Simulation summary

formula, symmetry, theory, result, experiment
γ'-molybdenum monocarbide, "P6_3/mmc, hexagonal", r2SCAN+rVV10, density 8.62 g cm⁻³; energy above the lowest-energy combination of other phases 233 meV per atom; atomisation energy per atom 6.81 eV/atom; Fermi-level density of states 0.66 per eV per atom, MoC (hexagonal): density 9.06 g/cm³
OsAs2P2, P21/c, r2SCAN+rVV10, mean atomic volume 17.0 A^3/atom, -